DFT results

1. amorphous In-Ga-Zn-O (In:Ga:Zn = 1:4:1), O atom (neighbours Ga at 1.84 Å (which has 4 O), Zn at 1.88 Å (4 O), Ga at 1.93 Å (5 O)), melt-quench model no. 4, without defects, 1 eV smearing, energy calibration from the experimental ZnO peak position: r²SCAN with half a core hole (remark: not checked against measurements; a learned potential made the glass) oxygen K-edge photoabsorption cross section at peak 1 of 4 0.89 Mb, maximum cross-section σ_max of O K-edge absorption peak 2 of 4 1.22 Mb, O K-edge absorption cross section at the 3rd of 4 peaks 0.85 Mb, σ_abs at the 4th of 4 O K-edge maxima 0.48 Mb
2. V_O + 2H near the Al2O3/4H-SiC(0001) interface, 0.8 Å deep in amorphous Al2O3 measured from interface 1, Al2O3 on the (0001) Si face of 4H-SiC: HISS (remark: one site in one model; shallow levels aren't counted; the passivant doesn't stay bonded at the defect) equilibrium charge state for E_F = E_VBM of 4H-SiC 4 e, equilibrium charge state at E_F = E_C in 4H-SiC 0.00 e
3. Ta2AlC in No. 194, tin at the tantalum position (Sn_Ta): RPBE on r²SCAN geometries (remark: not checked against measurements) defect formation energy of dissolved Sn, chemical potentials fixed by bulk Sn and bulk Ta 3.95 eV
4. Ga-Zn-O in the amorphous phase (Ga:Zn at. ratio 5:1), O atom (neighbours Ga at 1.85 Å (which has 4 O), Ga at 1.91 Å (5 O), Ga at 1.95 Å (5 O)), melt-quench model no. 5, without defects, 1 eV smearing, energy calibration from the experimental ZnO peak position: r²SCAN with half a core hole (remark: not checked against measurements; a learned potential made the glass) oxygen K-edge photoabsorption cross section at peak 1 of 3 1.42 Mb, maximum cross-section σ_max of O K-edge absorption peak 2 of 3 0.75 Mb, O K-edge absorption cross section at the 3rd of 3 peaks 0.59 Mb
5. zinc-blende ZnSe, tin at the zinc position (Sn_Zn), net spin moment: 0 μB for charge +2, 1 μB for charge +1: HISS (remark: such barriers missed their lab check, and real ones can be far lower) Marcus barrier for electron capture in charge state +2 0.24 eV, classical barrier for hole capture at charge state +1 (configuration-coordinate diagram) 0.50 eV, Marcus barrier height for hole trapping at the defect with charge +1 0.37 eV
6. rutile SnO2 in P42/mnm, Co on Sn's site, in its lowest form at each charge: r2SCAN (remark: not checked against measurements) relaxation volume for q = -1, E_F at the VBM -3.6 Å^3, relaxation volume ΔV_rel of the -1 charge state, Fermi energy at the conduction band edge -12.2 Å^3
7. product complex (PC) for MoH(O)2Br + H2 → MoH2(O)2 + HBr (protolysis, gas phase), multiplicity: singlet: ωB97X-D3(BJ) molybdenum–bromine distance for the bond that the reaction cleaves 2.74 Å, Mayer bond order for the molybdenum–bromine bond that undergoes cleavage in the reaction 0.45, scissile H–H bond distance 2.55 Å, Mayer bond order of the hydrogen–hydrogen bond that breaks during the reaction 0.00, Mo-H bond distance (bond that forms during the reaction) 1.71 Å, Mayer bond order of the Mo–H bond formed in the reaction 0.91
8. cuprite (red copper oxide), zinc-zinc pair (Zn_Cu–Zn_Cu), ground-state configuration in each charge state: HSE06 (remark: the pair may not be bound; not checked against measurements) change in defect formation energy at -1.5% volumetric strain under hydrostatic deformation, charge state +2, Fermi level at the VBM 46 meV, change in defect formation energy at +1.5% volumetric strain under hydrostatic deformation, charge state +2, Fermi level at the VBM -47 meV, formation energy relative to the unstrained crystal at -2% biaxial strain in the (001) plane, most stable orientation, defect charge +2, Fermi energy at the valence band edge 115 meV, formation energy relative to the unstrained crystal at +2% biaxial strain in the (001) plane, most stable orientation, defect charge +2, Fermi energy at the valence band edge 157 meV, formation enthalpy change of the defect in charge state +2 with uniaxial loading along [110] to -1% strain, preferred orientation, Fermi energy at the valence-band edge 47 meV, formation enthalpy change of the defect in charge state +2 with uniaxial loading along [110] to +1% strain, preferred orientation, Fermi energy at the valence-band edge 24 meV